[PET-MAD-S 1.6 (machine-learned potential)] rhombohedral Pb7S6Te (R-3m): incompressibility = 53 GPa
[HSE] tetragonal Ti3RuZn2 (P4/mmm) (remark: doubtful: it includes the strain energy of another functional's geometry): E_f = -0.43 eV atom⁻¹
[GGA-PBEsol] (001) orthorhombic BaIrAs2 surface (Cmcm), 4.5 Å film: specific surface energy = 0.63 J/m²
[GGA-PBEsol] GdScGe (I4/mmm), (100) surface, 4.2 Å film: max. atomic spin moment ms = 7.147 μ_B
[r²SCAN] monoclinic Ca4Ir4RuAu3 (P2/m): aggregate shear-wave velocity VS = 2.109 km/s, θD^el = 264.5 K
[r²SCAN] (10-10) hexagonal Ca2Au3Zn6 surface (P-62m), 13.2 Å film: mean nearest-neighbor separation = 2.642 Å, slab thickness between the outermost nuclei = 11.79 Å, closest atom–atom distance = 2.502 Å
[BEEF-vdW] (001) orthorhombic In3Te surface (Pnma), 16.1 Å film: work function Φ = 4.08 eV
[r²SCAN] tetragonal In5PAs4 (I4/mmm): average DOS within approximately ±0.2 eV of the Fermi level = 0.505 states/eV per atom
[r²SCAN] (10-10) wurtzite manganese(II) selenide surface, 3.6 Å film (remark: not the ground state): electron affinity = 3.50 eV
[HSE] triclinic Cd5ZnS2Te4 (P1), I(Te) defect (site 3 of 4), 1 in 8 (remark: doubtful: it includes the strain energy of another functional's geometry): substitution energy E_sub = 1.11 eV
[optB86b-vdW] cubic TaCo4Ag (F-43m), neutral O(i) defect, 24-atom cell, from the pure elements (remark: doubtful: it includes the strain energy of another functional's geometry): E_f = -1.05 eV
[r²SCAN] rhombohedral Nb2Ti3C5 (R-3m), neutral N(i) defect, 40-atom cell: maximum host-atom displacement = 0.166 Å
[HSE] V7Ru (I4/mmm), (100) surface, 10.5 Å film: work function Φ = 4.83 eV
[GGA-PBEsol] (10-11) trigonal HgBi2 surface (P-3m1), 9.4 Å film: work function Φ = 4.04 eV
[HSE] YInGaN3 (P21), (100) surface, 10.6 Å film: specific surface energy = 1.58 J/m²
[BLYP] orthorhombic MnFe2Ni3 (Amm2): net magnetization = 1.54 μ_B/atom